Q: What does DFT-HSE06 give for CsBaTa2O6F (P4/mmm)?
A: The calculated least direct gap is 4.90 eV and the calculated band gap with spin-orbit coupling is 4.17 eV.

Q: What does DFT-HSE06 give for BiSbO3 (P21/c)?
A: The calculated least direct gap is 3.37 eV and the calculated band gap with spin-orbit coupling is 3.22 eV.

Q: What does r²SCANh give for Ag32O16N15S8Cl (P1)?
A: The calculated least direct gap is 1.76 eV and the density is 6.31 g/cm³.

Task: estimate the DFT-HSE06 result for LiCuZnGeS4 (I-4).
Answer: calculated least direct gap 2.92 eV, calculated band gap with spin-orbit coupling 2.91 eV, density 3.59 g/cm³ and energy above competing phases -2 meV/atom